We ran DFT-r2SCAN on hcp Ru (11$\bar{2}$2)[1$\bar{1}$00] symmetric tilt grain boundary containing W (solute on the Ru site 1.2 Å away from the interface plane, boundary area of 0.95 nm² per solute atom) (remark: this method missed its lab check) and found that its impurity segregation energy with respect to the substitutional position in bulk Ru (negative = attractive) is -0.06 eV.